DFT results

We ran DFT-PBE on the MoB$_{4}$(110) surface in Immm, orthorhombic (film 10.2 angstroms in thickness) and found that its mean NN distance is 1.832 Å, its extent of the slab's atomic coordinates along the surface normal is 8.225 Å and its separation of the closest pair of atoms is 1.676 Å.

When the TaHfC$_{2}$(11$\bar{2}$0) surface in R$\bar{3}$m, rhombohedral (film 4.8 angstroms in thickness) is calculated with DFT-PBEsol, the mean NN distance is 2.174 Å, the extent of the slab's atomic coordinates along the surface normal is 3.183 Å and the separation of the closest pair of atoms is 2.139 Å.

We ran DFT-PBEsol on the B2 OsHf(110) surface (film 4.6 angstroms in thickness) and found that its mean NN distance is 2.651 Å, its extent of the slab's atomic coordinates along the surface normal is 2.258 Å and its separation of the closest pair of atoms is 2.651 Å.

We ran PBE+D3(BJ) on an isolated sheet of 3R-WS$_{2}$ in R3m, rhombohedral (1 ML) and found that its mean NN distance is 2.411 Å, its vertical height h between the lowest and highest atoms is 3.155 Å and its lattice parameter along the a axis is 3.158 Å.